Simulation summary

SevenNet-l3i5 (machine-learned potential) gives Zr2N2O in I4/mmm a heat of formation of -2.06 eV/atom. GAM gives TaVSn2 in Imm2 (remark: doubtful: it includes the strain energy of another functional's geometry) a heat of formation of 0.20 eV/atom. r2SCAN predicts that NiSi2P3 in Imm2 has a heat of formation of -0.32 eV/atom. HSE06 predicts that Pt3Ag in P-6m2 has a heat of formation of 0.00 eV/atom. GAM gives NbMoPt6 in P-6m2 a heat of formation of -0.34 eV/atom. r2SCAN predicts that RbK4CuO2S in P4/mmm has a heat of formation of -1.21 eV/atom. r2SCAN predicts that ordered LaIn0.5Ga0.5 in P4/mmm has a heat of formation of -0.63 eV/atom. vdW-DF-cx gives Y2Co2RhGe in C2/m (remark: doubtful: it includes the strain energy of another functional's geometry) a heat of formation of -0.57 eV/atom. HSE06 gives WNi2Al3 in P4/mmm (remark: doubtful: it includes the strain energy of another functional's geometry) a heat of formation of -0.45 eV/atom. HSE06 predicts that Mg4SeTe3 in I-42m has a heat of formation of -1.12 eV/atom. SCAN gives Ti4TaMo3Al2 in P4mm (remark: doubtful: it includes the strain energy of another functional's geometry) a heat of formation of -0.29 eV/atom. MACE-MPA-0 (machine-learned potential) gives NaAgCdSnS4 in I-4 a heat of formation of -0.57 eV/atom. r2SCAN+SOC predicts that Ga7P3Bi2Sb2 in R3m (remark: doubtful: it includes the strain energy of another functional's geometry) has a heat of formation of -0.18 eV/atom. LDA predicts that HfNi4Au in F-43m has a heat of formation of -0.51 eV/atom. LDA gives AuCu3Zn4 in P4/mmm (remark: doubtful: it includes the strain energy of another functional's geometry) a heat of formation of -0.12 eV/atom. vdW-DF predicts that Mg2Pb4S5Se in Pmm2 has a heat of formation of -0.97 eV/atom.